DFT results

At the BEEF-vdW level, BaYSe2F (P4/mmm) shows a mean atomic volume of 28 Å^3/atom. According to rVV10, Bi3SbS4Br4 (P1, triclinic) (+2.4% biaxial (100) strain at constant perpendicular cell length) has an energy difference ΔE with respect to the unstrained lattice of 6.491 meV per atom and a mean in-plane normal stress in the tension-positive convention of 1.391 GPa. At the LDA level, IrTaHf2O8 (Cmm2, orthorhombic) shows a computed E_g^dir of 0.771 eV. According to HSE06, WMn2 (Fd-3m) has a density of states N(E) averaged over approximately E_F ± 0.2 eV of 0.847 states/eV per atom. According to r2SCAN-L, CoCu3 (Pmmm, orthorhombic) has a mean atomic volume of 12 Å^3/atom. According to r2SCAN, Mn2Au3 (I4/mmm, tetragonal) (remark: not the ground state) has a density of states N(E) averaged over approximately E_F ± 0.2 eV of 0.339 states/eV per atom, a DOS spin polarization near E_F of -17.38 %, a G_VRH of 30.43 GPa, a Hill-averaged Young's modulus of 84.60 GPa, a maximum local spin moment of 4.254 μB and a Poisson's ratio (Voigt–Reuss–Hill average) of 0.390. According to r2SCAN+D3(BJ), Sn2GeSSe5 (P3m1) has a min. optical phonon freq. at Γ (imag. as negative) of 18.37 cm⁻¹. According to N12, Sn3S4Te2 (P-3m1, trigonal) has a density of states N(E) averaged over approximately E_F ± 0.2 eV of 0.398 states/eV per atom.